Simulation summary

NbLu3N4 (Cmmm, #65), cell parameters taken from Sc3NbN4 by PBEsol => electron-phonon coupling constant λ 0.525, 300 K electron mean free path 9.542 nm
Ta2GeSi3 (Cm), on the lattice of W2GeSi3 by PBEsol => electron-phonon coupling constant λ 0.252, 300 K electron mean free path 15.39 nm
Ga2NP (R3m, #160), under uniaxial strain of -2% in the [1-100] direction by PBEsol (remark: doubtful) => electron-phonon coupling constant λ 0.138, 300 K electron mean free path 28.55 nm
α-Ti (P63/mmc), +1.5% biaxial strain in the (10-10) plane by r2SCAN => electron-phonon coupling constant λ 0.575, 300 K electron mean free path 2.752 nm [measured: unstrained Ti (hcp, P63/mmc): electron–phonon coupling constant = 0.38]
Sr2Al3 (Fdd2), on the lattice of Ca2Al3 by PBEsol => electron-phonon coupling constant λ 0.675, 300 K electron mean free path 2.933 nm
W2VTa (P2/m, #10) by r2SCAN => electron-phonon coupling constant λ 0.453, 300 K electron mean free path 8.059 nm
ordered TiGe0.5Si0.5 (Amm2, #38) by r2SCAN => electron-phonon coupling constant λ 0.173, 300 K electron mean free path 11.67 nm
IrRu2W (Cmcm, #63) by r2SCAN => electron-phonon coupling constant λ 0.360, 300 K electron mean free path 8.434 nm
NbHfC (Fmmm, #69) by r2SCAN => electron-phonon coupling constant λ 0.572, 300 K electron mean free path 5.826 nm
ordered Hf1.5Zr0.5CN (Pmm2, #25) by PBEsol => electron-phonon coupling constant λ 0.347, 300 K electron mean free path 12.00 nm
SnMo3 (Pm-3n, #223), cell parameters taken from Mo3Al by PBEsol => electron-phonon coupling constant λ 0.379, 300 K electron mean free path 7.637 nm
MgAgSr2 (Amm2, #38), cell parameters taken from Sr2AgZn by r2SCAN => electron-phonon coupling constant λ 0.324, 300 K electron mean free path 8.319 nm